Calculated properties

Task: estimate the HSE06 result for Mn on Al's site in CuAu-ordered GaAlAs2 (P-4m2) (an ordered alloy).
Answer: dNN(Mn–As) at q = 0 2.49 Å, displacement of Mn from the lattice site in charge state 0 0.01 Å, dNN(Mn–As) at q = -1 2.51 Å and displacement of Mn from the lattice site in charge state -1 0.01 Å